[SG4] orthorhombic NiP (No. 62), in the unit cell of RuP: density of states N(E) averaged over approximately E_F ± 0.4 eV = 0.577 states/eV per atom
[r2SCAN+rVV10] trigonal Ta₂MnS₂Se₄ (No. 156), opposite spins on successive (101̄0) layers: density of states N(E) averaged over approximately E_F ± 0.4 eV = 0.458 states/eV per atom, largest atomic spin magnetic moment = 3.269 μ_B
[HSE06 hybrid DFT] MgVN2 (R-3m), no spin: density of states N(E) averaged over approximately E_F ± 0.4 eV = 0.395 states/eV per atom
[optB88-vdW] monoclinic In₄GaAlN₃As₃ (No. 8), at 15 gigapascals (remark: doubtful: the cell's symmetry or starting geometry may have kept it from a lower structure): density of states N(E) averaged over approximately E_F ± 0.4 eV = 0.192 states/eV per atom
[BEEF-vdW] rhombohedral Ag₃Mn₃VS₈ (No. 166), +1.5% biaxial strain parallel to (0001), zero out-of-plane strain: density of states N(E) averaged over approximately E_F ± 0.4 eV = 0.478 states/eV per atom, DOS spin polarization near E_F = 44.82 %, largest atomic spin magnetic moment = 3.551 μ_B
[TM] orthorhombic MnAu₂Al (No. 47), in the unit cell of MnAu₂Ga: density of states N(E) averaged over approximately E_F ± 0.4 eV = 0.465 states/eV per atom, largest atomic spin magnetic moment = 3.732 μ_B
[r2SCAN meta-GGA] monoclinic La₄FeCuCo₂Ge₈ (No. 8), -1.5% equibiaxial strain in (001): density of states N(E) averaged over approximately E_F ± 0.4 eV = 0.497 states/eV per atom, strain energy = 4.427 meV per atom, average in-plane stress (σ_xx + σ_yy)/2 (tensile > 0) = -2.585 GPa
[GFN1-xTB (tight binding)] rhombohedral TiMoSi₆C₈ (No. 160): density of states N(E) averaged over approximately E_F ± 0.4 eV = 0.387 states/eV per atom
[DFT (PBEsol)] orthorhombic AuIn₂ (No. 62): density of states N(E) averaged over approximately E_F ± 0.4 eV = 0.384 states/eV per atom
[BEEF-vdW] tetragonal Hf₄NiAs (No. 124): density of states N(E) averaged over approximately E_F ± 0.4 eV = 0.875 states/eV per atom
[DFT (PBEsol)] orthorhombic RuIrO₄ (No. 31), +2.4% equibiaxial strain in (001) (remark: doubtful: the average over energy may be far from the value at the Fermi level itself, and can even change the other way): density of states N(E) averaged over approximately E_F ± 0.4 eV = 0.516 states/eV per atom
[BEEF-vdW] trigonal NiSn₄ (No. 152), in the unit cell of IrSn₄: density of states N(E) averaged over approximately E_F ± 0.4 eV = 0.482 states/eV per atom
[OFR2] Ni3In2Bi (P6/mmm), P6/mmm order with 67% unlike pairs (remark: doubtful: a label or description may not fit the structure that was computed): density of states N(E) averaged over approximately E_F ± 0.4 eV = 0.681 states/eV per atom
[rev-vdW-DF2] monoclinic NiAlCl₆ (No. 12), +1.5% equibiaxial strain in (100): density of states N(E) averaged over approximately E_F ± 0.4 eV = 0.359 states/eV per atom, DOS spin polarization near E_F = 82.23 %, largest atomic spin magnetic moment = 0.679 μ_B, strain energy = 2.120 meV per atom, average in-plane stress (σ_xx + σ_yy)/2 (tensile > 0) = 1.269 GPa
[r2SCAN meta-GGA] hexagonal Mg₃Y₃RhCuZn (No. 190): density of states N(E) averaged over approximately E_F ± 0.4 eV = 0.680 states/eV per atom
[r2SCAN meta-GGA] trigonal Ba₃Au₂Zn₂P₄ (No. 164), -3% equibiaxial strain in (0001): density of states N(E) averaged over approximately E_F ± 0.4 eV = 0.195 states/eV per atom, average in-plane stress (σ_xx + σ_yy)/2 (tensile > 0) = -3.837 GPa
[r2SCAN meta-GGA] orthorhombic CuIrAl₁₀ (No. 47), +4.5% shear, axes [010] and [001]: density of states N(E) averaged over approximately E_F ± 0.4 eV = 0.312 states/eV per atom, strain energy = 4.053 meV per atom, shear stress component = 1.935 GPa
[r2SCAN+D3(BJ)] trigonal PtSn₂Nb₂S₁₀ (No. 164), at 2 gigapascals: density of states N(E) averaged over approximately E_F ± 0.4 eV = 0.254 states/eV per atom
[GFN1-xTB (tight binding)] SnSi5CGe5 (P3m1): density of states N(E) averaged over approximately E_F ± 0.4 eV = 0.145 states/eV per atom
[DFT (PBEsol)] tetragonal Ti₄ZnRh (No. 129), at 4 gigapascals: density of states N(E) averaged over approximately E_F ± 0.4 eV = 0.713 states/eV per atom
[DFT (PBEsol)] monoclinic VMoPd₁₀ (No. 12): density of states N(E) averaged over approximately E_F ± 0.4 eV = 1.006 states/eV per atom, DOS spin polarization near E_F = 12.18 %, largest atomic spin magnetic moment = 0.697 μ_B
[HSE06 hybrid DFT] Ag6Pd2Sn3Sb (Pmm2): density of states N(E) averaged over approximately E_F ± 0.4 eV = 0.355 states/eV per atom
[DFT-LDA] orthorhombic Li₂RuO₃ (No. 71): density of states N(E) averaged over approximately E_F ± 0.4 eV = 0.547 states/eV per atom, DOS spin polarization near E_F = -6.88 %, largest atomic spin magnetic moment = 0.629 μ_B
[DFT-LDA] rhombohedral Re₃SnS₄Te₄ (No. 160): density of states N(E) averaged over approximately E_F ± 0.4 eV = 0.421 states/eV per atom
[mBEEF] rhombohedral MoPt₂Al₄ (No. 166): density of states N(E) averaged over approximately E_F ± 0.4 eV = 0.613 states/eV per atom
[DFT (PBEsol)] thortveitite-type Cu₂As₂O₇, -1.6% axial strain in the [001] direction: density of states N(E) averaged over approximately E_F ± 0.4 eV = 0.244 states/eV per atom, DOS spin polarization near E_F = 0.74 %, largest atomic spin magnetic moment = 0.552 μ_B, strain energy = 0.779 meV per atom, uniaxial normal stress (compression negative) = -1.044 GPa
[vdW-DF-cx] orthorhombic Nb₆MoPd (No. 47): density of states N(E) averaged over approximately E_F ± 0.4 eV = 0.870 states/eV per atom
[DFT (PBEsol)] trigonal Cd₅CuO₆ (No. 157): density of states N(E) averaged over approximately E_F ± 0.4 eV = 0.353 states/eV per atom, DOS spin polarization near E_F = -63.18 %, largest atomic spin magnetic moment = 0.561 μ_B
[r2SCAN meta-GGA] tetragonal UPd₂Ge₂ (No. 139): density of states N(E) averaged over approximately E_F ± 0.4 eV = 0.914 states/eV per atom, largest atomic spin magnetic moment = 2.537 μ_B [measured: ordered moment 2 μB (ThCr2Si2 type, for U)]
[HSE06 hybrid DFT] Sc3CoRh2Pt6 (C2/m), -3.6% biaxial strain in the (001) plane: density of states N(E) averaged over approximately E_F ± 0.4 eV = 0.395 states/eV per atom, DOS spin polarization near E_F = 1.63 %, largest atomic spin magnetic moment = 2.443 μ_B, strain energy = 60.14 meV per atom, average in-plane stress (σ_xx + σ_yy)/2 (tensile > 0) = -19.17 GPa
[MS0] Ti3AlN2 (P63/mmc): density of states N(E) averaged over approximately E_F ± 0.4 eV = 0.430 states/eV per atom
[HSE06 hybrid DFT] Cu2HgSnSSe3 (Amm2): density of states N(E) averaged over approximately E_F ± 0.4 eV = 0.146 states/eV per atom